Simulation summary

Q: What does transition-state theory on r2SCAN+rVV10 give for an isolated Ir adatom at a close-packed step edge of W(110) (remark: this method missed its lab check on barriers; the slab's magnetism may be an artefact)?
A: The terrace diffusion hop rate per path at 25 °C is 8.5e-06 s⁻¹, the terrace diffusion hop rate per path at 100 °C is 0.023 s⁻¹ and the terrace diffusion hop rate per path at 250 °C is 180 s⁻¹.